DFT results

When the aqueous cleavage of the Si-O bond of SiF-O at a corner of the cube Si8O12, whose other corners bear H (a cluster model of SiO2) by water (helped by H3PO4) (3 additional explicit H₂O, etchant at 1 mol L⁻¹, associative reaction path) is calculated with r²SCAN-D4/SMD//B3LYP-D4 (remark: this method missed its lab check), the reactant-complex free energy at 25 °C, referenced to the free reactants is 21.3 kJ/mol, the activation free energy ΔG‡ from the isolated reactants to TS1 at 25 °C (H transfer with formation of the Si-O bond) is 63.9 kJ/mol, the relative Gibbs energy of the intermediate adduct (25 °C, separated reactants taken as zero) is 61.1 kJ/mol, the ΔG(TS2, Si–O cleavage + 2 H transfers) vs. separated reactants at 25 °C is 62.6 kJ/mol and the ΔG of the product complex vs. separated reactants (25 °C) is 15.5 kJ/mol. When aqueous-phase Si–Br bond cleavage by H2O in a Si(SiH₃)₃–Br cluster representing silicon after halogen etching (associative route in pure H₂O, 4 explicit waters in addition to the reactants) is calculated with ωB97M-V/C-PCM//B3LYP-D4 (remark: this method missed its lab check), the reactant-complex free energy at 25 °C, referenced to the free reactants is 26.3 kJ/mol, the relative Gibbs energy of the intermediate adduct (25 °C, separated reactants taken as zero) is 11.1 kJ/mol and the ΔG of the product complex vs. separated reactants (25 °C) is -0.8 kJ/mol. When oxidation of the Si-Si bond of cluster-model silicon, SiH₃-SiH₃, by the HO₂⁻ ion in water (explicit solvation by 6 extra waters, 1 molar etchant, oxidation in more than one elementary step) is calculated with ωB97M-V/SMD//B3LYP-D4 (remark: this method missed its lab check), the reactant-complex free energy at 25 °C, referenced to the free reactants is 18.8 kJ/mol, the free energy of the Si–O bond-forming transition state TS1 relative to the isolated reactants at 25 °C is 33.8 kJ/mol, the G_rel (intermediate, scissile bond intact, 25 °C, zero at separated reactants) is 24.6 kJ/mol, the ΔG(isolated reactants → TS2) at 25 °C (Si-O forms while Si-Si and O-O break in TS2) is 63.7 kJ/mol and the ΔG of the product complex vs. separated reactants (25 °C) is -499.9 kJ/mol. We ran ωB97M-V/C-PCM//B3LYP-D4 on Ge-O bond breaking by OH⁻(aq) in GeO₂ modeled as a Ge(OH)₃-OGe(OH)₃ cluster (6 additional explicit H₂O, etchant at 1 mol L⁻¹, associative reaction path) (remark: this method missed its lab check) and found that its reactant-complex free energy at 25 °C, referenced to the free reactants is -23.6 kJ/mol, its activation free energy ΔG‡ from the isolated reactants to TS1 at 25 °C (H transfer with formation of the Ge-O bond) is -20.4 kJ/mol, its relative Gibbs energy of the intermediate adduct (25 °C, separated reactants taken as zero) is -38.9 kJ/mol, its ΔG‡(TS2) with respect to the separated reactants for Ge–O bond scission at 25 °C is -17.3 kJ/mol and its ΔG of the product complex vs. separated reactants (25 °C) is -24.8 kJ/mol.